Simulation summary

tetragonal Hg2 Na3 in P42/mnm, r2SCAN-relaxed structure | PBEsol + Boltzmann transport with a constant mean free path (remark: the same calculation in r2SCAN missed its lab check; so anisotropic that a polycrystal's value can lie far from the mean) | ordinary Hall coefficient R0 at 295 K in a weak field parallel to a (negative for electron-like carriers) 1.34 ×10⁻¹⁰ m³/C | ordinary part of the weak-field Hall coefficient at 295 K for H//c (RH < 0 if electron-like) -14.6 ×10⁻¹⁰ m³/C | directionally averaged low-field Hall coefficient R0 at T = 295 K -3.96 ×10⁻¹⁰ m³/C
Pt2Ga3 in P-3m1, r2SCAN structure | LAK + Boltzmann transport with a constant mean free path (remark: the same calculation in r2SCAN missed its lab check) | ordinary Hall coefficient R0 at 295 K in a weak field parallel to a (negative for electron-like carriers) 3.97 ×10⁻¹⁰ m³/C | ordinary part of the weak-field Hall coefficient at 295 K for H//c (RH < 0 if electron-like) 4.59 ×10⁻¹⁰ m³/C | directionally averaged low-field Hall coefficient R0 at T = 295 K 4.18 ×10⁻¹⁰ m³/C
orthorhombic Ca2 Mg1 Pt2 in Immm, structure optimized with r2SCAN, axes chosen so that c > b > a | LAK + Boltzmann transport with a constant relaxation time (remark: the same calculation in r2SCAN missed its lab check on Hall coefficients for a constant mean free path; a component's sign depends on the scattering that is assumed) | ordinary Hall coefficient R0 at 295 K in a weak field parallel to a (negative for electron-like carriers) -0.497 ×10⁻¹⁰ m³/C | ordinary Hall coefficient for B ∥ b and ωcτ ≪ 1 at 295 K (RH < 0 for electrons) -1.36 ×10⁻¹⁰ m³/C | ordinary part of the weak-field Hall coefficient at 295 K for H//c (RH < 0 if electron-like) -0.145 ×10⁻¹⁰ m³/C | directionally averaged low-field Hall coefficient R0 at T = 295 K -0.669 ×10⁻¹⁰ m³/C
orthorhombic Ca2 Cu1 in Pnma, r²SCAN geometry, b < a < c setting | HSE06 + Boltzmann transport with a constant relaxation time (remark: the same calculation in r2SCAN missed its lab check on Hall coefficients for a constant mean free path; without dispersion, so weakly bound layers or chains may lie too far apart) | ordinary Hall coefficient R0 at 295 K in a weak field parallel to a (negative for electron-like carriers) -1.65 ×10⁻¹⁰ m³/C | ordinary Hall coefficient for B ∥ b and ωcτ ≪ 1 at 295 K (RH < 0 for electrons) 0.864 ×10⁻¹⁰ m³/C | ordinary part of the weak-field Hall coefficient at 295 K for H//c (RH < 0 if electron-like) -0.400 ×10⁻¹⁰ m³/C | directionally averaged low-field Hall coefficient R0 at T = 295 K -0.395 ×10⁻¹⁰ m³/C
cubic P1 Zr1 in Fm-3m | r2SCAN + Boltzmann transport with electron-phonon scattering (remark: this method missed its lab check on Hall coefficients for a constant mean free path) | low-field ordinary Hall constant at 295 K (positive if hole-like) -3.45 ×10⁻¹⁰ m³/C | lattice-scattering-limited Hall mobility at 295 K 12 cm2/V·s
cubic Ga12 Lu4 Pd1 in Im-3m, r2SCAN-relaxed structure | r2SCAN + Boltzmann transport with a constant mean free path (remark: this method missed its lab check; the bands' parts of the mean Hall coefficient nearly cancel, so unequal scattering could change even its sign) | low-field ordinary Hall constant at 295 K (positive if hole-like) 3.61 ×10⁻¹⁰ m³/C
tetragonal Cu6 P5 Sr2 in I4/mmm, r2SCAN-relaxed structure | r2SCAN + Boltzmann transport with a constant mean free path (remark: this method missed its lab check) | ordinary Hall coefficient R0 at 295 K in a weak field parallel to a (negative for electron-like carriers) 16.6 ×10⁻¹⁰ m³/C | ordinary part of the weak-field Hall coefficient at 295 K for H//c (RH < 0 if electron-like) 2.37 ×10⁻¹⁰ m³/C | directionally averaged low-field Hall coefficient R0 at T = 295 K 11.8 ×10⁻¹⁰ m³/C
monoclinic Bi9 I2 in P21/m, r²SCAN geometry, b < a < c setting | PBEsol + Boltzmann transport with a constant relaxation time (remark: the same calculation in r2SCAN missed its lab check on Hall coefficients for a constant mean free path; without dispersion, so weakly bound layers or chains may lie too far apart; the mean Hall coefficient's sign depends on the scattering that is assumed; so anisotropic that a polycrystal's value can lie far from the mean) | directionally averaged low-field Hall coefficient R0 at T = 295 K -9.95 ×10⁻¹⁰ m³/C
A15 V3Ir, r2SCAN-relaxed structure | LAK + Boltzmann transport with a constant relaxation time (remark: the same calculation in r2SCAN missed its lab check on Hall coefficients for a constant mean free path; the mean Hall coefficient's sign depends on the scattering that is assumed) | low-field ordinary Hall constant at 295 K (positive if hole-like) -0.196 ×10⁻¹⁰ m³/C
hexagonal Hg3 Mg5 in P63/mcm, r2SCAN-relaxed structure | HSE06 + Boltzmann transport with a constant mean free path (remark: the same calculation in r2SCAN missed its lab check) | ordinary Hall coefficient R0 at 295 K in a weak field parallel to a (negative for electron-like carriers) 4.89 ×10⁻¹⁰ m³/C | ordinary part of the weak-field Hall coefficient at 295 K for H//c (RH < 0 if electron-like) 3.69 ×10⁻¹⁰ m³/C | directionally averaged low-field Hall coefficient R0 at T = 295 K 4.49 ×10⁻¹⁰ m³/C
AuCu3-type ScIn3 in Pm-3m, r2SCAN structure | r2SCAN + SOC + Boltzmann transport with a constant relaxation time (remark: the same calculation in r2SCAN missed its lab check on Hall coefficients for a constant mean free path) | low-field ordinary Hall constant at 295 K (positive if hole-like) -4.08 ×10⁻¹⁰ m³/C
fluorite-type PtAl2 in Fm-3m | PBEsol + Boltzmann transport with electron-phonon scattering (remark: the same calculation in r2SCAN missed its lab check on Hall coefficients for a constant mean free path) | low-field ordinary Hall constant at 295 K (positive if hole-like) 1.32 ×10⁻¹⁰ m³/C | lattice-scattering-limited Hall mobility at 295 K 20 cm2/V·s
tetragonal B2 Ir2 Zn1 in I4/mmm, r2SCAN-relaxed structure | PBEsol + Boltzmann transport with a constant mean free path (remark: the same calculation in r2SCAN missed its lab check; so anisotropic that a polycrystal's value can lie far from the mean) | ordinary Hall coefficient R0 at 295 K in a weak field parallel to a (negative for electron-like carriers) 11.2 ×10⁻¹⁰ m³/C | ordinary part of the weak-field Hall coefficient at 295 K for H//c (RH < 0 if electron-like) -4.24 ×10⁻¹⁰ m³/C | directionally averaged low-field Hall coefficient R0 at T = 295 K 6.03 ×10⁻¹⁰ m³/C
fluorite-type NiSi2, r2SCAN-relaxed structure | r2SCAN + Boltzmann transport with a constant mean free path (remark: this method missed its lab check; the mean Hall coefficient's sign depends on the scattering that is assumed; the bands' parts of the mean Hall coefficient nearly cancel, so unequal scattering could change even its sign) | low-field ordinary Hall constant at 295 K (positive if hole-like) -0.689 ×10⁻¹⁰ m³/C
fcc Ir in Fm-3m, r2SCAN-relaxed structure | r2SCAN + Boltzmann transport with a constant relaxation time (remark: this method missed its lab check on Hall coefficients for a constant mean free path; the mean Hall coefficient's sign depends on the scattering that is assumed) | low-field ordinary Hall constant at 295 K (positive if hole-like) 0.377 ×10⁻¹⁰ m³/C
hexagonal Mg3 Pd1 in P63/mmc, r2SCAN-relaxed structure | r2SCAN + SOC + Boltzmann transport with a constant mean free path (remark: the same calculation in r2SCAN missed its lab check; a component's sign depends on the scattering that is assumed) | ordinary Hall coefficient R0 at 295 K in a weak field parallel to a (negative for electron-like carriers) -0.445 ×10⁻¹⁰ m³/C | ordinary part of the weak-field Hall coefficient at 295 K for H//c (RH < 0 if electron-like) 0.745 ×10⁻¹⁰ m³/C | directionally averaged low-field Hall coefficient R0 at T = 295 K -0.048 ×10⁻¹⁰ m³/C